Calculated properties

LDA predicts that a neutral interstitial O atom in ordered CdS₀.₄Se₀.₆ (C2, #5) (40-site supercell, all Δμ = 0 relative to the elemental phases) (remark: doubtful: it includes the strain energy of another functional's geometry) has an E_form of -0.55 eV.
SevenNet-l3i5 (machine-learned potential) gives a neutral missing B atom (site 3 of 3) in MoNbTa₂B₄ (Amm2, #38) (24-site supercell, all Δμ = 0 relative to the elemental phases) an E_form of 1.79 eV.
mBEEF gives a neutral Mn-on-Ir antisite in BaMnIrAs2 (I-4m2) (25-atom cell, from the pure elements) (remark: not the ground state; doubtful: it includes the strain energy of another functional's geometry) an E_form of -0.26 eV.
SevenNet-0 (machine-learned potential) predicts that a neutral missing Pt atom (site 3 of 4) in NiPt₉Ta₂ (P4/mmm, #123) (24-site supercell, all Δμ = 0 relative to the elemental phases) has an E_form of 1.25 eV.
SevenNet-l3i5 (machine-learned potential) predicts that a neutral missing Fe atom (site 2 of 3) in Ga₂Fe₃Mn₃ (Pmmm, #47) (32-site supercell, all Δμ = 0 relative to the elemental phases) (remark: doubtful: it relaxed to a cell whose proportions differ from the given one's by over 8%) has an E_form of 0.67 eV.
r2SCAN gives a neutral missing Bi atom in BiKSe₂ (R3m, #160) (28-site supercell, all Δμ = 0 relative to the elemental phases) an E_form of 4.50 eV.
BEEF-vdW predicts that a neutral Zn-on-Ta antisite in Ta2FeIr2NiZn2 (P-4m2) (32-atom cell, from the pure elements) (remark: doubtful: it includes the strain energy of another functional's geometry) has an E_form of 0.79 eV.
MS1 predicts that a neutral missing Se atom (site 3 of 3) in TiZr₂Se₆ (P3̄m1, #164) (36-site supercell, all Δμ = 0 relative to the elemental phases) (remark: doubtful: it includes the strain energy of another functional's geometry) has an E_form of 3.29 eV.
rVV10 predicts that a neutral S-on-Se antisite (site 3 of 4) in ordered GeS₀.₃₇₅Se₀.₆₂₅ (P1, #1) (32-site supercell, all Δμ = 0 relative to the elemental phases) has an E_form of -0.33 eV.
PBEsol predicts that a neutral missing C atom in Si₃CGe₂ (Cm, #8) (36-site supercell, all Δμ = 0 relative to the elemental phases) has an E_form of 0.55 eV.
MACE-MPA-0 (machine-learned potential) gives a neutral missing Pt atom (next to 4 Fe, 4 Ni and 4 Pt) in Ni₂Pt₃CoFe₂ (Pmmm, #47) (32-site supercell, all Δμ = 0 relative to the elemental phases) an E_form of 1.73 eV.
r²SCAN+SOC predicts that a neutral interstitial C atom in Al₅InBa₅ (P6̄m2, #187) (33-site supercell, all Δμ = 0 relative to the elemental phases) (remark: doubtful: it includes the strain energy of another functional's geometry) has an E_form of 1.27 eV.